First-principles data

crystal	space group	system	method	remark	a$_{iso}$(¹⁹F) [MHz]	¹⁹F dipolar hyperfine coupling T (A∥ = A$_{iso}$ + 2T) [MHz]
HfZrO4	Pc	Al on Hf's site next to F on O's site, polar orthorhombic phase, Hf and Zr in alternate (001) planes, charge -1, spin 1/2, on the O site with 2 Hf and 1 Zr at a mean 2.11 Å, about C1 symmetry, nucleus: F with 1 Al at 1.93 Å, 1 Hf at 2.40 Å and 1 Zr at 2.56 Å, part of the defect, 2.56 Å from the atom with the most spin	HSE06 hybrid DFT	in a test radical the isotropic part was over 25% off the all-electron value	55.9	4.90